reaction of MoF$_{6}$ gas with 3 CH$_{3}$OH gas to form solid molybdenum, 3 HCHO(g) and 6 HF(g) by ωB97M-V with measured sublimation enthalpies (remark: this method missed its lab check) => enthalpy change of the reaction at 298 K 2.41 eV
reaction Ru(cymene)(chd)(g) + 43 O3(g) → Ru(s) + 16 CO2(g) + 43 O2(g) + 11 H2O(g), chd: 1,3-cyclohexadiene, cymene: p-cymene by ωB97M-V with measured sublimation enthalpies (remark: this method missed its lab check) => enthalpy change of the reaction at 298 K -173.93 eV
reaction Rh(hfac)(CO)2(g) + 1/2 H2(g) + 2 O2(g) → Rh(s) + CF3CHO(g) + CF2O(g) + 2 CO2(g) + 2 CO(g) + HF(g), hfac: hexafluoroacetylacetonate by ωB97M-V with measured sublimation enthalpies (remark: this method missed its lab check) => enthalpy change of the reaction at 298 K -8.31 eV